CdInPSe, (11-20) film, about 8 Å thick (on the ordered crystal's own axes) by optB86b-vdW -> calculated smallest valence-to-conduction band gap at the same k-point 1.298 eV
orthorhombic Ag$_2$S$_3$(100) surface in Fdd2, orthorhombic, 6.0 Å film by HSE06 -> calculated smallest valence-to-conduction band gap at the same k-point 1.985 eV
Cs2GeBr6 in Fm-3m by HISS+SOC -> calculated smallest valence-to-conduction band gap at the same k-point 2.477 eV, harmonic mean of the directional hole effective masses 1.450 m0
Ba5Se4Te in Immm, (100) surface, 4.7 Å film by HSE06 -> calculated smallest valence-to-conduction band gap at the same k-point 3.081 eV
monoclinic BaScAuSe$_3$(010) surface in P2$_1$/m, monoclinic, 4.1 Å film by r2SCAN+SOC -> calculated smallest valence-to-conduction band gap at the same k-point 2.038 eV
chalcopyrite MgSnSb$_2$(110) surface, 9.2 Å film by LDA -> calculated smallest valence-to-conduction band gap at the same k-point 0.619 eV
YSc4N5 in I4/m, (100) surface, 3.6 Å film by HSE06 -> calculated smallest valence-to-conduction band gap at the same k-point 1.895 eV
Sr2TeBr2 in P-3m1 by HSE06 -> calculated smallest valence-to-conduction band gap at the same k-point 4.012 eV
trigonal Ag$_2$TeI$_6$ in P-31m, trigonal, sheet, 1 layer by MGGAC -> calculated smallest valence-to-conduction band gap at the same k-point 2.188 eV
monoclinic SnInS$_2$Br in P2$_1$/m, monoclinic, sheet, 1 layer by HSE06 -> calculated smallest valence-to-conduction band gap at the same k-point 2.662 eV
monoclinic CsRb$_2$LaF$_6$(010) surface in C2/m, monoclinic, 10.5 Å film by HSEsol -> calculated smallest valence-to-conduction band gap at the same k-point 6.761 eV
K2NaSbO4 in I-4 by HSE06 -> calculated smallest valence-to-conduction band gap at the same k-point 4.533 eV
HfGeO4 in P4/nbm, (100) surface, 12.7 Å film by PBEsol -> calculated smallest valence-to-conduction band gap at the same k-point 3.632 eV
Cd5S3Te2 in Imm2 by HSE06 -> calculated smallest valence-to-conduction band gap at the same k-point 1.093 eV
trigonal ScAgP$_2$Se$_6$ in P-31c, trigonal, sheet, 1 layer by r2SCAN+D3(BJ)-ATM -> calculated smallest valence-to-conduction band gap at the same k-point 1.977 eV
tetragonal Sr$_5$O$_4$(100) surface in I4/m, tetragonal, 8.2 Å film by HSE06 (remark: doubtful: the gap is so narrow that the bands may be crossed or inverted) -> calculated smallest valence-to-conduction band gap at the same k-point 0.785 eV